r²SCAN predicts that the Σ77 (8-23)[11-2] symmetric tilt grain boundary in fcc Rh (remark: a lower structure may exist) has a shortest Rh-Rh distance of 2.33 Å.
rev-vdW-DF2//r2SCAN+rVV10 gives the removal of one surface atom as SiCl2(g) on H-terminated Si(110) (one H per top Si atom) with 7.2 H per nm² replaced by Cl (cell area 1.25 nm²) (remark: not checked against measurements; an upper bound) a removal energy (at the easiest site found, with any ligands taken from the surface) of 3.47 eV.